MgAl3 (space group Cmmm, No. 65), under biaxial strain of +3% in the (001) plane, other dimensions fixed / MACE-MPA-0 (machine-learned potential) / strain energy per atom 14.45 meV per atom / average of the two in-plane principal stresses (tension taken as positive) 3.883 GPa
SnSiGe2 (space group P3m1), +3% uniaxial strain along [1-100] / MACE-MPA-0 (machine-learned potential) / strain energy per atom 4.842 meV per atom / uniaxial stress σ (positive in tension) 2.010 GPa
PtSe2, two-dimensional structure, uniaxial strain of +2.4% in the sheet plane, transverse to the shortest primitive vector / GGA-PBE / strain energy per atom 4.531 meV per atom / uniaxial membrane stress (negative in compression) 1.577 N/m
MgGeN2 (space group P3m1, No. 156), +1.5% [0001] uniaxial strain / GGA-PBEsol / strain energy per atom 2.042 meV per atom / uniaxial stress σ (positive in tension) 3.783 GPa
Li2TaNbO6 (space group R3, No. 146), (0001) plane strained biaxially by -0.5% / PET-OMat-S+D3(BJ) (machine-learned potential) / strain energy per atom 0.579 meV per atom / average of the two in-plane principal stresses (tension taken as positive) -1.639 GPa
NbWV2O8 (space group P2/m), -0.75% uniaxial strain along [100] / MACE-MPA-0 (machine-learned potential) (remark: doubtful: it relaxed to a cell whose proportions differ from the given one's by over 8%) / strain energy per atom 0.221 meV per atom / uniaxial stress σ (positive in tension) -0.809 GPa
PbSi4C5 (space group R3m, No. 160), uniaxially strained by +1% along [0001], zero transverse strain / PET-OMat-S (machine-learned potential) / strain energy per atom 1.562 meV per atom / uniaxial stress σ (positive in tension) 4.134 GPa
RuCo3Si4 (space group R3, No. 146), uniaxially strained by -4.5% along [1-100], zero transverse strain / GGA-PBEsol (remark: doubtful) / strain energy per atom 30.85 meV per atom
HfZrS2Se2, two-dimensional structure, biaxially strained in plane by +2% / GGA-PBEsol / strain energy per atom 7.783 meV per atom / average in-plane stress σ2D (+ tensile, − compressive) 1.642 N/m
ScZnAlO4 (space group R3m, No. 160), (0001) plane strained biaxially by -1% / GGA-PBEsol / strain energy per atom 2.146 meV per atom / average of the two in-plane principal stresses (tension taken as positive) -3.257 GPa
CdHg3Se2Te2 (space group Pm), -3.6% biaxial strain in the (001) plane / GGA-PBEsol / strain energy per atom 20.38 meV per atom / average of the two in-plane principal stresses (tension taken as positive) -2.835 GPa
ordered Ga0.5Al0.5As (space group Cm, No. 8), -1.6% [100] uniaxial strain / GFN1-xTB (tight binding) / strain energy per atom 1.702 meV per atom / uniaxial stress σ (positive in tension) -1.496 GPa
ordered Mg0.5Zn0.5O (space group Pm, No. 6), (001) plane strained biaxially by -0.5% / GGA-PBE / strain energy per atom 0.596 meV per atom / average of the two in-plane principal stresses (tension taken as positive) -1.714 GPa
PbSrTi2O6 (space group P4mm, No. 99), -1.5% [110] uniaxial strain / PET-OMat-S (machine-learned potential) / strain energy per atom 1.740 meV per atom / uniaxial stress σ (positive in tension) -2.303 GPa
W4Se7Te (space group Pm), +1.6% biaxial strain in the (001) plane, other dimensions held / r²SCAN+D3(BJ) / strain energy per atom 7.418 meV per atom / average of the two in-plane principal stresses (tension taken as positive) 3.486 GPa
PbSi4CGe4 (space group Imm2, No. 44), (001) plane strained biaxially by +2% / PET-MAD-S 1.6 (machine-learned potential) / strain energy per atom 6.387 meV per atom / average of the two in-plane principal stresses (tension taken as positive) 2.436 GPa
ordered Zr0.25Ti0.75S2 (space group C222, No. 21), (001) plane strained biaxially by -0.5% / MACE-MPA-0 (machine-learned potential) / strain energy per atom 0.212 meV per atom / average of the two in-plane principal stresses (tension taken as positive) -0.323 GPa
rutile SnO2, under biaxial strain of +2.4% in the (110) plane, other dimensions fixed / rigid-ion Morse (force field) / strain energy per atom 22.26 meV per atom / average of the two in-plane principal stresses (tension taken as positive) 11.65 GPa
Li2VSe2 (space group Fmm2, No. 42), (001) plane strained biaxially by +1% / PET-OMat-S (machine-learned potential) / strain energy per atom 0.774 meV per atom / average of the two in-plane principal stresses (tension taken as positive) 0.599 GPa
Sn3GeSi2N8 (space group Pm, No. 6), +0.75% [010] uniaxial strain / GGA-PBE / strain energy per atom 0.652 meV per atom / uniaxial stress σ (positive in tension) 2.143 GPa
BaSrTi2O6 (space group P4/mmm, No. 123), +0.75% [001] uniaxial strain / GGA-PBE / strain energy per atom 0.467 meV per atom / uniaxial stress σ (positive in tension) 1.770 GPa
Pt2NiCd (space group C2/m), +1% biaxial strain in the (010) plane, other dimensions held / DFT-LDA (remark: doubtful) / strain energy per atom 4.265 meV per atom
ordered Al0.5Ga1.5O3 (space group R3, No. 146), under biaxial strain of +1.6% in the (10-10) plane, other dimensions fixed / GFN1-xTB (tight binding) / strain energy per atom 4.631 meV per atom / average of the two in-plane principal stresses (tension taken as positive) 4.266 GPa
BiSb3Se4Te2 (space group Pm, No. 6), (001) plane strained biaxially by +3% / PBE+D3(BJ) / strain energy per atom 11.32 meV per atom / average of the two in-plane principal stresses (tension taken as positive) 2.096 GPa
Sr3ReH7 (space group P63/mmc), +1.5% uniaxial strain along [0001] / MACE-MPA-0 (machine-learned potential) / strain energy per atom 0.782 meV per atom / uniaxial stress σ (positive in tension) 1.060 GPa
ScNbSn4 (space group F222, No. 22), (010) plane strained biaxially by +1% / PET-OMat-S (machine-learned potential) / strain energy per atom 2.600 meV per atom / average of the two in-plane principal stresses (tension taken as positive) 1.823 GPa
HfZrN (space group Cmmm, No. 65), (100) plane strained biaxially by -1.6% / MACE-MPA-0 (machine-learned potential) / strain energy per atom 9.482 meV per atom / average of the two in-plane principal stresses (tension taken as positive) -6.168 GPa
hexagonal Li3P (space group P63/mmc), +2% biaxial strain in the (0001) plane / r²SCAN / strain energy per atom 4.318 meV per atom / average of the two in-plane principal stresses (tension taken as positive) 2.258 GPa
MoSSe (space group P-6m2, No. 187), (0001) plane strained biaxially by -1% / DFT-LDA / strain energy per atom 3.202 meV per atom / average of the two in-plane principal stresses (tension taken as positive) -2.759 GPa
ordered In0.5Ga0.5Se (space group P6_3mc, No. 186), (0001) plane strained biaxially by -1.5% / r²SCAN+rVV10 / strain energy per atom 4.240 meV per atom / average of the two in-plane principal stresses (tension taken as positive) -1.650 GPa
cubic LaAlO3 (space group Pm-3m), +3.38% shear strain between [001] and [110] / PET-MAD-S 1.6 (machine-learned potential) / strain energy per atom 6.432 meV per atom / shear stress 5.607 GPa
Sn3Ge2SiN8 (space group C2/m, No. 12), +2% [001] uniaxial strain / GGA-PBEsol / strain energy per atom 4.461 meV per atom / uniaxial stress σ (positive in tension) 6.373 GPa